Simulation summary

A neutral In-site vacancy (site 1 of 2) in In2Ga3AlAs6 (indium gallium aluminum arsenide) (space group Pm, No. 6) (relative to the pure elements, supercell of 24 atoms) was studied in LDA (remark: doubtful: it includes the strain energy of another functional's geometry), where its defect formation energy equals 3.26 eV.

A neutral Zr-site vacancy in Mn2ZrTiO6 (manganese zirconium titanium oxide) (space group R3, No. 146) (relative to the pure elements, supercell of 40 atoms) was studied in PBEsol, where its defect formation energy equals 6.48 eV.